When NbZrW (Imma) (at the lattice parameters of NbVW) is calculated with DFT (LDA), the N(E) within ~0.2 eV of E$_{F}$ is 0.772 states/eV per atom.